Relaxed structures from a DFT study of these cases:
- a 2-atom Fe cluster on α-cristobalite SiO2(101) with 2.4 OSiMe3 and 2.4 OH per nm²
- a single Fe adatom on α-cristobalite SiO2(101) with 2.4 OSiMe3 and 2.4 OH per nm²
- a 3-atom Fe cluster on α-cristobalite SiO2(101) with 2.4 OSiMe3 and 2.4 OH per nm²
- a 4-atom Fe cluster on α-cristobalite SiO2(101) with 2.4 OSiMe3 and 2.4 OH per nm²
- a 5-atom Fe cluster on α-cristobalite SiO2(101) with 2.4 OSiMe3 and 2.4 OH per nm²
- a 6-atom Fe cluster on α-cristobalite SiO2(101) with 2.4 OSiMe3 and 2.4 OH per nm²

They can include metastable forms and reference structures, such as a clean host or a free molecule. Learned potentials proposed many of the starting structures, and made any amorphous part.

A slab (C12Fe6H48O64Si36, net moment 18 μB), relaxed in r2SCAN+rVV10 with the first 40 atoms held:
166
Lattice="12.8567 0 0 -2.0524 12.6918 0 0 0 30.6" pbc="T T F"
H 7.08 2.814 2
H 3.353 5.987 2
H -0.375 9.16 2
H 8.755 12.333 2
H 1.73 0.184 2.474
H 10.859 3.357 2.474
H 7.132 6.53 2.474
H 3.405 9.703 2.474
O 5.86 1.102 3.332
O 2.133 4.275 3.332
O 11.262 7.448 3.332
O 7.535 10.621 3.332
Si 6.589 2.542 3.355
Si 2.862 5.715 3.355
Si -0.866 8.888 3.355
Si 8.264 12.061 3.355
Si 2.254 0.294 3.843
O 9.266 0.518 3.774
Si 11.383 3.467 3.843
O 5.539 3.691 3.774
Si 7.656 6.64 3.843
O 1.812 6.864 3.774
Si 3.929 9.813 3.843
O 10.942 10.037 3.774
O 0 2.816 3.898
O 9.129 5.989 3.898
O 5.402 9.162 3.898
O 1.675 12.335 3.898
Si 5.232 0.017 4.345
O 2.383 1.84 4.29
Si 1.505 3.19 4.345
O 11.512 5.013 4.29
Si 10.634 6.363 4.345
O 7.785 8.186 4.29
Si 6.907 9.536 4.345
O 4.058 11.358 4.29
O 7.806 2.577 4.414
O 4.078 5.75 4.414
O 0.351 8.923 4.414
O 9.48 12.096 4.414
Si 9.104 1.726 4.835
Si 5.376 4.892 4.847
Si 1.648 8.064 4.844
O 10.413 2.67 4.864
O 6.681 5.845 4.865
O 2.952 9.019 4.868
Si 10.778 11.237 4.851
O -0.771 12.187 4.866
O 5.27 0.63 5.841
O 1.587 3.801 5.839
O 10.696 7.001 5.83
O 6.882 10.143 5.854
O 8.876 1.155 6.319
O 5.174 4.291 6.329
O 1.431 7.458 6.323
O 10.577 10.652 6.344
O 0.552 1.849 7.246
O 9.559 5.075 7.167
Si 4.868 0.218 7.347
Si 1.152 3.346 7.323
Si 10.237 6.536 7.305
O 5.824 8.267 7.345
O 2.175 11.42 7.312
Si 6.485 9.738 7.374
O 11.113 0.642 7.609
Si 9.616 1.217 7.748
O 7.354 3.752 7.741
O 3.608 6.899 7.734
Si 5.853 4.343 7.795
O 0.003 4.351 7.844
Si 2.106 7.472 7.789
O -0.105 10.151 7.762
Si -1.629 10.686 7.823
O 3.748 1.226 7.919
O 9.136 7.564 7.881
O 5.431 10.777 8.031
Si 8.847 4.101 8.249
O 6.154 0.296 8.312
Si 12.566 0.911 8.264
O 9.685 2.723 8.348
O 11.493 6.525 8.316
Si 5.074 7.229 8.344
O 7.81 9.79 8.296
Si 1.397 10.396 8.28
O 2.391 3.423 8.353
O 5.938 5.857 8.353
O 2.168 8.99 8.363
O -1.587 12.185 8.43
O 8.781 0.288 8.75
O 4.977 3.423 8.783
Si -0.11 5.636 8.82
O 1.223 6.549 8.767
Si 9.01 8.861 8.839
O 10.379 9.725 8.798
Si 3.636 2.529 8.879
Si 5.355 12.143 8.895
O 12.462 1.559 9.744
O 8.876 4.782 9.726
H 12.131 2.458 9.84
H 8.45 5.64 9.83
O 1.426 10.955 9.835
O 5.024 7.794 9.85
H 1.037 11.813 10.052
H 4.243 8.261 10.236
H 7.597 2.368 10.31
O -0.31 5.088 10.318
O 8.702 8.341 10.329
O 3.417 2.029 10.391
O 5.179 11.928 10.483
H -0.32 8.031 10.675
H 3.244 5.1 10.838
H 10.813 7.654 10.808
H 5.954 2.033 10.85
H 9.991 0.586 11.247
C 7 2.023 11.156
H 4.83 4.512 11.327
C -1.09 7.601 11.326
H 9.366 11.193 11.342
H 6.252 9.951 11.388
H 0.714 3.261 11.513
Fe 2.162 9.861 11.535
C 3.778 4.553 11.622
Si 7.56 0.338 11.697
Si 3.134 2.819 11.845
Si -0.599 5.871 11.763
H 6.248 8.243 11.906
Si 8.512 8.923 11.878
H 10.649 10.133 11.916
H 7.132 2.755 11.958
C 9.365 0.384 12.119
H 1.017 1.62 12.075
H 10.099 4.732 12.076
H 1.761 6.446 12.07
C 6.683 9.239 12.095
C 9.604 10.414 12.069
C 1.317 2.664 12.195
H -1.113 8.236 12.214
H 3.718 5.151 12.535
Fe 4.266 8.731 12.592
H 7.645 12.142 12.571
C 11.021 4.816 12.656
H 9.542 1.182 12.846
H 11.433 3.81 12.777
C 0.968 6.074 12.758
H 8.474 6.627 12.782
H 3.487 12.416 12.916
Fe 2.103 8.139 13.011
C 8.892 7.583 13.108
H 6.478 9.549 13.128
H 9.525 10.852 13.067
C 4.027 1.969 13.229
H 5.11 2.044 13.152
H 1.086 2.96 13.221
C 4.565 12.426 13.191
H 3.747 0.913 13.301
H 1.364 5.191 13.253
H 9.954 7.442 13.296
Fe 3.178 10.565 13.434
H 4.957 11.416 13.447
H 10.778 5.199 13.648
H 0.722 6.814 13.558
Fe 1.001 10.002 13.816
H 6.729 0.371 14.07
H 8.416 7.833 14.06
H 3.731 2.443 14.169
Fe 3.115 8.835 14.895

A slab (C12Fe6H48O64Si36, net moment 18 μB), relaxed in r2SCAN+rVV10 with the first 40 atoms held:
166
Lattice="12.8567 0 0 -2.0524 12.6918 0 0 0 30.6" pbc="T T F"
H 7.08 2.814 2
H 3.353 5.987 2
H -0.375 9.16 2
H 8.755 12.333 2
H 1.73 0.184 2.474
H 10.859 3.357 2.474
H 7.132 6.53 2.474
H 3.405 9.703 2.474
O 5.86 1.102 3.332
O 2.133 4.275 3.332
O 11.262 7.448 3.332
O 7.535 10.621 3.332
Si 6.589 2.542 3.355
Si 2.862 5.715 3.355
Si -0.866 8.888 3.355
Si 8.264 12.061 3.355
Si 2.254 0.294 3.843
O 9.266 0.518 3.774
Si 11.383 3.467 3.843
O 5.539 3.691 3.774
Si 7.656 6.64 3.843
O 1.812 6.864 3.774
Si 3.929 9.813 3.843
O 10.942 10.037 3.774
O 0 2.816 3.898
O 9.129 5.989 3.898
O 5.402 9.162 3.898
O 1.675 12.335 3.898
Si 5.232 0.017 4.345
O 2.383 1.84 4.29
Si 1.505 3.19 4.345
O 11.512 5.013 4.29
Si 10.634 6.363 4.345
O 7.785 8.186 4.29
Si 6.907 9.536 4.345
O 4.058 11.358 4.29
O 7.806 2.577 4.414
O 4.078 5.75 4.414
O 0.351 8.923 4.414
O 9.48 12.096 4.414
Si 9.102 1.716 4.838
Si 5.369 4.895 4.828
Si 1.652 8.074 4.828
O 10.402 2.676 4.866
O 6.684 5.835 4.867
O 2.96 9.017 4.864
Si 10.775 11.233 4.861
O -0.775 12.189 4.864
O 5.318 0.648 5.834
O 10.735 6.992 5.833
O 1.44 3.744 5.89
O 7.013 10.137 5.851
O 8.885 1.091 6.303
O 5.063 4.313 6.298
O 1.467 7.478 6.31
O 10.585 10.616 6.341
O 9.788 4.965 7.149
O 5.999 8.127 7.146
O 2.119 11.399 7.125
Si 4.901 0.139 7.31
O 7.39 3.805 7.316
Si 10.341 6.483 7.308
Si 6.61 9.616 7.327
Si 1.195 3.354 7.457
O 11.133 0.634 7.625
O 0.572 1.88 7.568
O 3.717 6.959 7.631
Si 9.607 1.099 7.749
Si 5.889 4.29 7.672
Si 2.231 7.571 7.723
O -0.095 10.087 7.765
Si -1.625 10.632 7.83
O 3.821 1.155 7.943
O 9.17 7.414 7.901
O 5.466 10.575 7.941
Si 8.823 4.011 8.012
O 2.613 3.463 8.237
O 0.194 4.393 8.23
Si 5.207 7.198 8.204
Si 1.414 10.443 8.225
O 6.178 0.078 8.292
O 9.528 2.618 8.337
O 5.971 5.771 8.345
O 11.6 6.553 8.317
O 2.285 9.079 8.297
O 7.827 9.591 8.387
O -1.6 12.117 8.442
Si 12.519 0.859 8.475
O 8.781 0.113 8.711
O 5.191 3.289 8.713
O 1.386 6.674 8.745
Si 3.772 2.504 8.823
O 10.395 9.612 8.774
Si 0.039 5.828 8.943
Si 9.072 8.693 8.907
Si 5.385 11.916 8.851
H 7.893 5.51 9.418
O 8.509 4.763 9.453
O 5.223 7.834 9.692
O 1.493 11.112 9.702
H 5.022 8.768 9.821
H 1.017 11.936 9.848
O 12.251 1.348 9.943
H -0.085 8.968 10.088
O 3.519 2.108 10.355
H 10.979 3.821 10.426
O 8.88 8.1 10.385
O 5.242 11.487 10.389
H 7.003 1.884 10.589
O -0.083 5.904 10.594
H 2.674 7.953 10.655
H 5.473 1.099 10.995
H 1.866 4.574 10.979
H 4.623 4.941 11.143
H 11.382 8.536 11.062
C -0.397 8.682 11.092
Fe 9.477 4.228 11.167
Fe 11.38 2.337 11.287
C 6.481 1.298 11.355
H 1 3.08 11.354
H 7.785 12.609 11.443
H 7.407 5.445 11.574
Si 0.513 7.163 11.608
C 2.345 7.442 11.557
C 1.77 3.771 11.709
H 2.93 6.529 11.676
Si 3.397 2.905 11.809
Fe 11.636 4.678 11.842
H -0.177 9.524 11.751
Si 5.354 12.436 11.778
H 5.732 3.83 11.94
Si 8.426 7.678 11.937
H 5.956 8.03 11.925
H 6.832 9.569 11.903
C 4.715 4.219 11.961
C 9.134 0.186 12.241
H 6.412 1.925 12.249
C 8.225 5.821 12.207
C 6.825 8.556 12.317
H 2.585 8.093 12.405
Fe 9.309 2.195 12.471
H 1.443 4.19 12.662
H 12.211 2.038 12.782
H 3.397 11.322 12.783
H 4.586 4.772 12.896
H 2.603 0.918 12.998
H 9.834 9.415 13.012
H 10.657 7.85 13.057
C 9.689 8.339 13.138
C 4.431 11.494 13.095
H 4.35 1.08 13.221
C 3.413 1.634 13.161
H 7.709 5.818 13.2
H 7.428 12.398 13.164
C 0.109 6.589 13.344
H 4.895 10.524 13.284
Fe 9.559 4.701 13.36
H 6.711 8.644 13.401
H -0.811 5.99 13.499
Fe 11.194 3.094 13.586
H 0.94 6.031 13.778
H -0.042 7.48 13.962
H 4.417 12.047 14.038
H 3.238 2.108 14.13
H 9.322 8.174 14.156
H 10.39 4.077 14.718

A slab (C12Fe6H48O64Si36, net moment 20 μB), relaxed in PBEsol with the first 40 atoms held:
166
Lattice="12.8567 0 0 -2.0524 12.6918 0 0 0 30.6" pbc="T T F"
H 7.08 2.814 2
H 3.353 5.987 2
H -0.375 9.16 2
H 8.755 12.333 2
H 1.73 0.184 2.474
H 10.859 3.357 2.474
H 7.132 6.53 2.474
H 3.405 9.703 2.474
O 5.86 1.102 3.332
O 2.133 4.275 3.332
O 11.262 7.448 3.332
O 7.535 10.621 3.332
Si 6.589 2.542 3.355
Si 2.862 5.715 3.355
Si -0.866 8.888 3.355
Si 8.264 12.061 3.355
Si 2.254 0.294 3.843
O 9.266 0.518 3.774
Si 11.383 3.467 3.843
O 5.539 3.691 3.774
Si 7.656 6.64 3.843
O 1.812 6.864 3.774
Si 3.929 9.813 3.843
O 10.942 10.037 3.774
O 0 2.816 3.898
O 9.129 5.989 3.898
O 5.402 9.162 3.898
O 1.675 12.335 3.898
Si 5.232 0.017 4.345
O 2.383 1.84 4.29
Si 1.505 3.19 4.345
O 11.512 5.013 4.29
Si 10.634 6.363 4.345
O 7.785 8.186 4.29
Si 6.907 9.536 4.345
O 4.058 11.358 4.29
O 7.806 2.577 4.414
O 4.078 5.75 4.414
O 0.351 8.923 4.414
O 9.48 12.096 4.414
Si 9.108 1.721 4.847
Si 1.65 8.067 4.85
O 10.417 2.674 4.883
Si 5.38 4.893 4.856
O 6.688 5.849 4.881
O 2.962 9.017 4.882
Si 10.781 11.23 4.865
O -0.773 12.196 4.884
O 10.671 7.011 5.836
O 6.946 10.171 5.848
O 5.245 0.613 5.858
O 1.534 3.815 5.853
O 8.902 1.111 6.33
O 1.411 7.473 6.335
O 5.195 4.3 6.353
O 10.601 10.605 6.357
O 9.629 5.098 7.263
Si 10.253 6.592 7.346
O 5.836 8.278 7.252
Si 4.822 0.235 7.383
O 0.483 1.953 7.35
Si 1.144 3.437 7.381
Si 6.499 9.754 7.353
O 2.085 11.461 7.383
O 3.629 6.895 7.648
O 11.116 0.578 7.725
Si 9.613 1.184 7.782
O 7.398 3.794 7.776
Si 5.886 4.372 7.82
Si 2.15 7.547 7.775
Si -1.597 10.643 7.845
O 3.749 1.313 7.938
O 9.135 7.608 7.933
O -0.101 10.029 7.865
O 0.035 4.457 7.983
O 5.402 10.788 7.952
O 6.134 0.314 8.333
Si 12.598 0.874 8.287
O 9.741 2.701 8.331
Si 8.902 4.089 8.309
O 11.542 6.676 8.322
Si 5.083 7.26 8.268
O 2.297 9.058 8.337
O -1.482 12.188 8.348
O 2.425 3.512 8.362
O 5.957 5.898 8.386
O 7.757 9.791 8.372
Si 1.388 10.415 8.42
O 8.746 0.29 8.802
O 5.023 3.473 8.842
O 1.285 6.675 8.826
Si 3.656 2.599 8.92
Si -0.077 5.799 8.896
Si 8.978 8.883 8.932
O 10.339 9.784 8.875
Si 5.318 12.118 8.889
O 8.976 4.642 9.832
O 4.981 7.871 9.775
O 12.604 1.367 9.875
H 4.534 8.731 9.866
O 1.424 10.959 9.935
H 12.259 2.245 10.117
H 8.333 5.314 10.124
O 3.413 2.163 10.45
O -0.312 5.42 10.449
O 8.717 8.398 10.445
O 5.122 11.724 10.44
H 0.613 11.202 10.473
H -0.326 8.533 10.672
H 7.798 2.127 10.762
H 6.661 6.062 10.811
H 6.041 1.874 10.94
H 3.838 5.235 11.021
H 10.846 8.014 11.108
Fe 0.414 0 11.372
C 7.015 1.734 11.431
C -0.961 8.056 11.441
H 6.385 9.96 11.387
H 0.961 3.796 11.463
H 5.277 4.329 11.546
H 2.076 7.103 11.606
H 7.773 12.67 11.567
C 7.228 6.259 11.734
Fe -1.682 10.405 11.692
C 4.229 4.554 11.793
Si -0.269 6.36 11.841
Si 7.875 8.002 11.847
Si 5.304 12.638 11.84
Si 3.277 2.959 11.923
H 8.003 5.495 11.902
H 5.497 8.597 12.096
C 6.443 9.158 12.135
H 7.034 2.351 12.345
C 1.468 3.219 12.252
H 0.977 2.224 12.355
C 1.468 6.684 12.423
H -0.865 8.63 12.4
C 7.088 12.551 12.428
H 6.502 6.136 12.553
H 10.541 5.27 12.711
H 3.104 11.909 12.713
H 4.219 5.095 12.753
H 1.978 5.792 12.808
H 7.3 11.589 12.93
Fe -0.21 11.7 12.9
Fe 9.717 11.767 12.887
H 9.343 0.675 13.142
C 11.562 5.437 13.088
H 6.529 9.617 13.132
C 4.144 11.885 13.08
H 5.032 1.679 13.169
H 1.321 3.733 13.216
H 1.43 7.438 13.228
C 3.973 1.932 13.303
H 12.007 4.449 13.284
H 9.822 7.323 13.273
C 9.01 8.062 13.313
H 4.416 10.832 13.253
H 3.396 0.993 13.432
H 9.464 9.07 13.44
H 11.501 5.977 14.046
H 4.178 12.409 14.048
Fe 0.396 0.377 14.056
H 3.873 2.499 14.244
H 8.411 7.856 14.216
Fe -1.677 10.793 14.398

A slab (C12Fe6H48O64Si36, net moment 20 μB), relaxed in rev-vdW-DF2 with the first 40 atoms held:
166
Lattice="12.8567 0 0 -2.0524 12.6918 0 0 0 30.6" pbc="T T F"
H 7.08 2.814 2
H 3.353 5.987 2
H -0.375 9.16 2
H 8.755 12.333 2
H 1.73 0.184 2.474
H 10.859 3.357 2.474
H 7.132 6.53 2.474
H 3.405 9.703 2.474
O 5.86 1.102 3.332
O 2.133 4.275 3.332
O 11.262 7.448 3.332
O 7.535 10.621 3.332
Si 6.589 2.542 3.355
Si 2.862 5.715 3.355
Si -0.866 8.888 3.355
Si 8.264 12.061 3.355
Si 2.254 0.294 3.843
O 9.266 0.518 3.774
Si 11.383 3.467 3.843
O 5.539 3.691 3.774
Si 7.656 6.64 3.843
O 1.812 6.864 3.774
Si 3.929 9.813 3.843
O 10.942 10.037 3.774
O 0 2.816 3.898
O 9.129 5.989 3.898
O 5.402 9.162 3.898
O 1.675 12.335 3.898
Si 5.232 0.017 4.345
O 2.383 1.84 4.29
Si 1.505 3.19 4.345
O 11.512 5.013 4.29
Si 10.634 6.363 4.345
O 7.785 8.186 4.29
Si 6.907 9.536 4.345
O 4.058 11.358 4.29
O 7.806 2.577 4.414
O 4.078 5.75 4.414
O 0.351 8.923 4.414
O 9.48 12.096 4.414
Si 9.106 1.718 4.853
O 10.419 2.672 4.893
Si 5.38 4.89 4.862
O 6.69 5.849 4.892
Si 1.648 8.063 4.857
O 2.964 9.015 4.892
Si 10.781 11.227 4.873
O -0.77 12.196 4.895
O 10.662 7.024 5.837
O 5.232 0.635 5.852
O 1.542 3.825 5.852
O 6.942 10.176 5.85
O 8.89 1.096 6.334
O 1.402 7.454 6.339
O 5.196 4.276 6.351
O 10.6 10.59 6.364
O 9.597 5.1 7.242
O 5.816 8.266 7.237
O 0.451 1.939 7.306
Si 10.224 6.599 7.343
Si 6.465 9.754 7.347
O 2.072 11.44 7.336
Si 4.789 0.231 7.367
Si 1.112 3.429 7.367
O 11.103 0.529 7.733
O 3.619 6.851 7.666
Si 9.604 1.156 7.788
O 7.394 3.749 7.808
Si 5.882 4.341 7.825
Si 2.141 7.515 7.784
O 3.687 1.285 7.928
O -0.015 4.449 7.947
O 9.097 7.61 7.936
O -0.111 10.008 7.906
Si -1.608 10.634 7.86
O 5.352 10.787 7.93
O 6.093 0.328 8.33
Si 12.59 0.864 8.278
O 9.76 2.683 8.326
Si 8.911 4.07 8.303
O 11.506 6.675 8.336
Si 5.083 7.236 8.264
O 2.301 9.034 8.338
O 2.372 3.496 8.385
O 5.968 5.875 8.381
O 7.712 9.799 8.387
Si 1.401 10.4 8.405
O -1.471 12.185 8.355
O 8.714 0.279 8.809
O 4.99 3.442 8.827
O 1.26 6.649 8.833
Si 3.615 2.575 8.916
Si -0.111 5.778 8.887
Si 8.94 8.891 8.94
O 10.306 9.792 8.888
Si 5.275 12.115 8.877
O 9.018 4.644 9.824
O 4.997 7.857 9.772
O 12.595 1.411 9.851
H 4.528 8.703 9.88
O 1.49 10.993 9.908
H 12.19 2.275 10.055
H 8.432 5.373 10.087
O -0.343 5.36 10.433
O 5.057 11.722 10.427
O 3.391 2.141 10.457
O 8.662 8.397 10.451
H 0.703 11.255 10.454
H 7.716 2.116 10.627
H -0.371 8.462 10.675
H 5.955 1.929 10.828
H 3.603 5.272 10.802
H 6.677 6.029 10.848
H 10.791 7.937 11.004
C 6.926 1.779 11.317
H 5.12 4.495 11.309
H 0.891 3.742 11.407
C -1.045 7.974 11.401
H 6.309 9.943 11.358
Fe 0.465 0.083 11.462
C 4.076 4.676 11.598
H 7.648 12.672 11.607
H 2 7.029 11.689
Si -0.361 6.285 11.84
C 7.217 6.254 11.778
Fe -1.638 10.488 11.789
Si 5.18 12.689 11.805
Si 3.235 3.034 11.878
Si 7.826 8.018 11.864
H 8.011 5.512 11.955
C 6.387 9.176 12.138
H 6.977 2.435 12.2
C 1.415 3.214 12.213
H 5.443 8.613 12.154
H 0.959 2.212 12.346
H -1.022 8.543 12.359
H 4.079 5.285 12.514
C 1.346 6.668 12.498
C 6.943 12.634 12.457
H 10.405 5.211 12.629
H 6.488 6.122 12.592
H 2.936 12 12.58
C 11.42 5.338 13.035
H 1.844 5.829 12.996
H 7.151 11.729 13.049
Fe -0.115 11.77 12.983
Fe 9.801 11.86 13.038
C 3.952 11.965 13.006
H 9.19 0.821 13.093
H 6.495 9.68 13.11
H 1.242 3.747 13.161
H 11.834 4.334 13.21
H 1.247 7.488 13.23
H 4.198 10.909 13.193
H 5.099 2.08 13.27
C 4.009 2.169 13.336
H 9.781 7.396 13.309
C 8.949 8.11 13.346
H 3.578 1.165 13.487
H 9.368 9.12 13.503
H 11.345 5.846 14.009
H 3.94 12.49 13.972
H 3.77 2.755 14.24
H 8.338 7.865 14.234
Fe 0.519 0.396 14.264
Fe -1.568 10.774 14.484
